Calculated properties

Formula & Symmetry & System & Theory & Remark & Result \\
\hline
cubic Al₄Rh₃Fe & Im3̄m & - & r²SCAN & the magnetic order is undecided & largest atomic moment 0.71 μB; magnetisation 0.00 T; size of the spin polarisation at Fermi level 0.00 %; lead of parallel spins over the best other order -4 meV per magnetic atom \\
hexagonal Ni₃Ti₂Si & P6₃/mmc & - & r²SCAN & - & energy of formation -0.6 eV per atom \\
orthorhombic CoCuBa₂N₂ & Cmcm & - & r²SCAN & - & volume 21 Å³ per atom \\
trigonal SnSiF & P3̄ & - & r2SCAN+rVV10 & - & net moment 0.0 μB per atom \\
(001)-oriented tetragonal CoY surface & I4₁/amd & - & r²SCAN & - & work function 2.5 eV \\
kagome SnCo & - & - & r²SCAN & - & largest atomic moment 1.11 μB; magnetisation 0.00 T; size of the spin polarisation at Fermi level 0.00 %; lead of parallel spins over the best other order -26.6 meV per magnetic atom \\
monoclinic CoHfErSi₂ & C2/m & nonmagnetic calculation & r²SCAN & - & density 9.24 g/cm³; states at Fermi level 0.53 per eV per atom \\
(100)-oriented monoclinic PdCsF₄ surface & C2/c & - & r²SCAN & - & ionization potential 4.5 eV \\